DFT results

[DD-r²SCANH] SrMg₂Sb₂O₈ (space group R3̄): calculated bandgap = 5.1 eV
[r2SCAN meta-GGA] Al₇P₅As₂ (space group R3m): ε_s = 10
[rVV10] BiSb₃STe₅ (space group Pm): volume = 33 Å^3/atom
[GAM] SrO₂ (space group Cmcm), [100] axis strained uniaxially by -1%: lowest Γ-point phonon frequency excluding acoustic modes (imaginary reported as negative) = 74.70 cm^-1, relative permittivity ε_r (electronic contribution, averaged over directions) = 2.779, isotropically averaged refractive index n(λ → ∞) = 1.667